TiNb₃N₆ [No. 11]; r²SCAN; crystal density 6.46 g cm⁻³; decomposition energy ΔEd (compound minus competing phases) 144 meV per atom; energy of cohesion 6.39 eV atom⁻¹; electronic DOS g(EF) 0.19 per eV per atom
Zn3Bi4Sb2 [P-1]; r²SCAN+rVV10; crystal density 8.54 g cm⁻³; energy of cohesion 2.19 eV atom⁻¹; electronic DOS g(EF) 0.265 per eV per atom
Nb₂H [No. 21]; r²SCAN+rVV10; crystal density 7.98 g cm⁻³; decomposition energy ΔEd (compound minus competing phases) 11 meV per atom; energy of cohesion 5.49 eV atom⁻¹; electronic DOS g(EF) 0.57 per eV per atom
Rh₂ZnGa [No. 123]; r²SCAN; crystal density 10.60 g cm⁻³; decomposition energy ΔEd (compound minus competing phases) 13 meV per atom; energy of cohesion 4.46 eV atom⁻¹; electronic DOS g(EF) 0.27 per eV per atom
Fe8Al [R-3]; r²SCAN; crystal density 7.41 g cm⁻³; decomposition energy ΔEd (compound minus competing phases) 1 meV per atom; energy of cohesion 4.64 eV atom⁻¹; electronic DOS g(EF) 0.49 per eV per atom
YIn₃S₆ [No. 141], non-spin-polarized; r²SCAN+rVV10; crystal density 4.27 g cm⁻³; energy of cohesion 4.21 eV atom⁻¹; vs experiment: YIn3S6 (orthorhombic, Pbam): density 4.38 g/cm³ (directly measured density)
Ti₃₆Ni [No. 164], non-spin-polarized; r²SCAN; crystal density 4.64 g cm⁻³; energy of cohesion 4.63 eV atom⁻¹; electronic DOS g(EF) 1.128 per eV per atom
rock-salt ZrN, non-spin-polarized; r²SCAN+rVV10; crystal density 7.28 g cm⁻³; energy of cohesion 7.39 eV atom⁻¹; electronic DOS g(EF) 0.322 per eV per atom; vs experiment: ZrN (NaCl type, Fm-3m): cohesive energy 7.25 eV per atom; ZrN (cubic, Fm-3m): density 7.3 g/cm³ (293 K)
CsSrH₃ [No. 221]; r²SCAN+rVV10; crystal density 3.30 g cm⁻³; decomposition energy ΔEd (compound minus competing phases) 30 meV per atom; energy of cohesion 2.45 eV atom⁻¹
Y₃Zr₅N₈ [No. 166]; r²SCAN; crystal density 6.74 g cm⁻³; decomposition energy ΔEd (compound minus competing phases) 15 meV per atom; energy of cohesion 6.90 eV atom⁻¹; electronic DOS g(EF) 0.23 per eV per atom
Fe2Be [I4/mmm]; r²SCAN; crystal density 6.45 g cm⁻³; decomposition energy ΔEd (compound minus competing phases) 117 meV per atom; energy of cohesion 4.38 eV atom⁻¹; electronic DOS g(EF) 0.61 per eV per atom
Nb₃SeS₃ [No. 176]; r²SCAN+rVV10; crystal density 5.31 g cm⁻³; decomposition energy ΔEd (compound minus competing phases) 42 meV per atom; energy of cohesion 5.81 eV atom⁻¹; electronic DOS g(EF) 0.43 per eV per atom
La₃AsO₆ [No. 36]; r²SCAN; crystal density 5.75 g cm⁻³; decomposition energy ΔEd (compound minus competing phases) 43 meV per atom; energy of cohesion 6.30 eV atom⁻¹
Ni₇B₃ [No. 186]; r²SCAN; crystal density 8.23 g cm⁻³; decomposition energy ΔEd (compound minus competing phases) 15 meV per atom; energy of cohesion 5.37 eV atom⁻¹; electronic DOS g(EF) 0.48 per eV per atom
Cu₈Ga [No. 139]; r²SCAN+rVV10; crystal density 9.19 g cm⁻³; decomposition energy ΔEd (compound minus competing phases) 5 meV per atom; energy of cohesion 4.06 eV atom⁻¹; electronic DOS g(EF) 0.30 per eV per atom
Cd₃ClF₅ [No. 166]; r²SCAN+rVV10; crystal density 5.83 g cm⁻³; decomposition energy ΔEd (compound minus competing phases) 2 meV per atom; energy of cohesion 3.43 eV atom⁻¹
Sr2TeF2 [P-3m1]; r²SCAN; crystal density 4.63 g cm⁻³; decomposition energy ΔEd (compound minus competing phases) 111 meV per atom; energy of cohesion 4.77 eV atom⁻¹
Bi₂SeS₂ [No. 62]; r²SCAN+rVV10; crystal density 7.14 g cm⁻³; decomposition energy ΔEd (compound minus competing phases) 4 meV per atom; energy of cohesion 3.23 eV atom⁻¹
CdZnTe2 [I-42d]; r²SCAN; crystal density 5.64 g cm⁻³; decomposition energy ΔEd (compound minus competing phases) 4 meV per atom; energy of cohesion 2.33 eV atom⁻¹
CdSc₂Se₄ [No. 227]; r²SCAN+rVV10; crystal density 4.86 g cm⁻³; decomposition energy ΔEd (compound minus competing phases) -3 meV per atom; energy of cohesion 4.55 eV atom⁻¹
Pr₅Si₄ [No. 92]; r²SCAN; crystal density 5.56 g cm⁻³; decomposition energy ΔEd (compound minus competing phases) -1 meV per atom; electronic DOS g(EF) 0.69 per eV per atom; vs experiment: density 5.829 g/cm³ (X-ray)
Li₂GeVO₅ [No. 129]; r²SCAN; crystal density 3.78 g cm⁻³; decomposition energy ΔEd (compound minus competing phases) 6 meV per atom; energy of cohesion 5.19 eV atom⁻¹
LaOS [No. 64]; r²SCAN+rVV10; crystal density 5.35 g cm⁻³; decomposition energy ΔEd (compound minus competing phases) -1 meV per atom; energy of cohesion 6.33 eV atom⁻¹
Zn₂WO₄ [No. 15]; r²SCAN+U; crystal density 6.71 g cm⁻³; decomposition energy ΔEd (compound minus competing phases) 133 meV per atom
HoCo2Ga3 [Cmcm]; r²SCAN; crystal density 8.83 g cm⁻³; decomposition energy ΔEd (compound minus competing phases) 47 meV per atom; electronic DOS g(EF) 0.49 per eV per atom
ErPdAs [P63/mmc]; r²SCAN; crystal density 9.91 g cm⁻³; decomposition energy ΔEd (compound minus competing phases) 41 meV per atom; electronic DOS g(EF) 0.22 per eV per atom
Tl₄Nb₄O₁₃ [No. 51]; r²SCAN+rVV10; crystal density 7.82 g cm⁻³; decomposition energy ΔEd (compound minus competing phases) -2 meV per atom; energy of cohesion 5.79 eV atom⁻¹
ScHf₂Ir₃ [No. 123]; r²SCAN; crystal density 15.82 g cm⁻³; decomposition energy ΔEd (compound minus competing phases) 54 meV per atom; energy of cohesion 7.38 eV atom⁻¹; electronic DOS g(EF) 0.53 per eV per atom
KB₆ [No. 221]; r²SCAN; crystal density 2.31 g cm⁻³; decomposition energy ΔEd (compound minus competing phases) -8 meV per atom; energy of cohesion 5.51 eV atom⁻¹; electronic DOS g(EF) 0.17 per eV per atom; vs experiment: density 2.29 g/cm³ (CaB6 type, cubic, liquid displacement)
Hf₂Ni₂Pd [No. 139]; r²SCAN; crystal density 12.38 g cm⁻³; decomposition energy ΔEd (compound minus competing phases) 68 meV per atom; energy of cohesion 5.76 eV atom⁻¹; electronic DOS g(EF) 0.45 per eV per atom
PbSi15F64 [P-43m]; rev-vdW-DF2; crystal density 2.36 g cm⁻³; decomposition energy ΔEd (compound minus competing phases) 14 meV per atom
Ce2Ni2Zn [Immm]; r²SCAN; crystal density 8.24 g cm⁻³; decomposition energy ΔEd (compound minus competing phases) 72 meV per atom; energy of cohesion 4.06 eV atom⁻¹; electronic DOS g(EF) 1.26 per eV per atom